Crystal  Functional  Remark  Thermochemical threshold at 0 K [eV]
gas-phase ion-pair dissociation e⁻ + CoF$_{2}$(OH) → CoF(OH)⁺ + F⁻ + e⁻  PBE0-D3(BJ)//ωB97X-D3(BJ)  not checked against measurements  9.92